Crystal, Case, Theory, Remark, "Highest harmonic wavenumber of the defect's atoms, with the host held [cm-1]", Bader charge of that F [e]
F on O's site in amorphous InGaZnO4, "charge -1, as a fluoride ion, with two electrons trapped near it, with F bonded to Ga at 1.97 Å, Zn at 2.09 Å, Zn at 2.21 Å", DFT-r2SCAN, a learned potential made the glass; in a larger cell the conduction band may take its electrons, 352, -0.81